r2SCAN run on L21 Fe2NbAl, (1 1 0) face, non-spin-polarized finished: work function φ = 4.50 eV
r2SCAN+U run on MgVSiO4 [P4122], neutral Si vacancy defect finished: change in total cell magnetization due to one vacancy = 2 μB
r2SCAN+rVV10 run on ScRhTe [F-43m] finished: G = 53 GPa, tensile modulus = 140 GPa
r2SCAN run on Nb3Ag [Pm-3n] (remark: the magnetic order is undecided) finished: maximum local moment m_max = 0.14 μB, saturation magnetisation μ_0M_s = 0.12 T, unsigned degree of spin polarisation at EF = 11 %, energy change from FM to the most stable non-FM ordering = 3.2 meV per magnetic atom
r2SCAN+rVV10 run on Ca3Sc8In3S16 [R-3m] finished: ρ_calc = 3.33 g/cm^3, energy relative to competing phases = 49 meV atom⁻¹, cohesive energy of the solid = 5.23 eV/atom, electronic density of states at the Fermi level N(EF) = 0.20 per eV per atom
r2SCAN0 run on LiSr15(O2)16 [P1] finished: ρ_calc = 4.49 g/cm^3, energy relative to competing phases = 28 meV atom⁻¹
r2SCAN run on Ti9Ni2Ru18B8 [P4/mbm], (1 0 0) face finished: surface energy σ = 2.51 J/m^2
r2SCAN run on TiNi5Pb2 [I4/mmm] finished: heat of formation = -0.13 eV/atom
r2SCAN, from the Fermi surface run on Ni7Si [Fm-3m] finished: mean plasma frequency = 4.07 eV
HSE06 run on YAlBr6 [P-1] finished: calculated minimum direct band gap = 3.96 eV
r2SCAN run on Ca3YbLu2Nb2O12 [P1] finished: heat of formation = -3.40 eV/atom
r2SCAN run on Zr2Mn3Al9 [Cmcm] finished: G = 63 GPa, tensile modulus = 158 GPa
HSE06 run on Bi2TeS2 [Pnma] finished: calculated minimum direct band gap = 1.59 eV
PBEsol run on MgTi2N3 [P-3m1] finished: compression modulus = 238 GPa
r2SCAN run on trisodium orthovanadate [Pnma] finished: ρ_calc = 2.58 g/cm^3, energy relative to competing phases = -79 meV atom⁻¹, cohesive energy of the solid = 4.75 eV/atom [experiment: Na3VO4 (cubic): density = 2.722 g/cm³]
r2SCAN run on AcBeGe [P63/mmc] finished: net magnetic moment μ = 0.20 Bohr magnetons per atom
r2SCAN+rVV10 run on In4PbBi2Te [P4mm] finished: energy of exfoliation = 34.4 meV/Å^2, exfoliation energy without dispersion correction = 18.6 meV/Å^2
r2SCAN run on Ba4Ti4Ge5O22 [C2/m], (110) surface finished: surface energy σ = 1.05 J/m^2
r2SCAN run on NdTaO4 [P21] (remark: 4f levels left out) finished: calculated minimum direct band gap = 3.99 eV
r2SCAN+rVV10 run on LaHgBi2 [P4/mmm] finished: calculated bandgap = 0.00 eV
r2SCAN+rVV10 run on CuGa5Se4 [I-4], neutral Cu vacancy defect finished: change in total cell magnetization due to one vacancy = 0.96 μB
r2SCAN+rVV10 run on Nb3Mo3TlIn2B6 [Immm] finished: net magnetic moment μ = 0.00 Bohr magnetons per atom
r2SCAN+rVV10 run on Hg2CdZnTe4 [I-42m] finished: calculated bandgap = 0.41 eV
r2SCAN run on pyrochlore Lu2Ge2O7 [Fd-3m] finished: ρ_calc = 8.53 g/cm^3, energy relative to competing phases = -41 meV atom⁻¹, cohesive energy of the solid = 6.14 eV/atom